crystal & system & method & remark & result \\
\hline
CF$_4$ + chlorinated monoclinic HfO$_2$($\bar{1}$11) system with 2.3 terminal and 6.9 bridging Cl per nm² & adsorbed without dissociation, 0.76/nm² & RPBE-D3//r²SCAN+rVV10 & not checked against measurements & adsorption energy, negative when adsorption is favourable -0.12 eV \\
argutite (GeO$_2$) & point defect Rh$_{Ge}$, spin state with total moment 2 μB for defect charge +1 and 1 μB for defect charge 0 & r²SCAN & such barriers missed their lab check, and real ones can be far lower & classical electron capture barrier at charge +1 from the configuration coordinate diagram 1.03 eV; Marcus barrier for conduction-band electron capture by the +1 charge state 1.14 eV; height of the crossing point above the initial-state minimum in the configuration coordinate diagram, hole capture at q = 0 0.05 eV; ΔE$_b$ for h⁺ capture (Marcus), initial charge state 0 0.05 eV \\
reaction Ni(CO)4* → Ni(CO)3* + CO* on Ni-terminated δ-Ni2Si(100) (axes b < a < c) precovered with 2.9 N(CH3)2 per nm² & 1.05 nm² of surface per periodic cell & harmonic transition-state theory on r²SCAN+rVV10//rev-vdW-DF2 & the same calculation in rev-vdW-DF2 missed its lab check on clean surfaces' barriers; may include the slab's own magnetism; the layer rearranges into a higher form than its reference, and a lower one may exist; the saddle is mainly another motion than the bond's breaking; may be too fast, as any rise to the separated fragments isn't counted & log₁₀ of the reaction probability per gas-surface collision at 300 °C, without blocking by the layer 0.0 \\
a-SiO_x with x = 1.75 (simulation cell: Si$_{40}$O$_{70}$) & reaction Si-O + HBr → Si-Br + H-O of one molecule with one Si-O bond, a 1.63 Å bond chosen as representative, in a 147° Si–O–Si bridge, with 3 O and 1 Si on the attacked Si and 2 Si on the leaving O & r²SCAN+rVV10 & this method missed its lab check on reaction energies; the glass is a bond-switching model; the attacked bond doesn't fully break & reaction energy relative to the gas-phase molecule and the pristine glass (negative = exothermic) 1.17 eV \\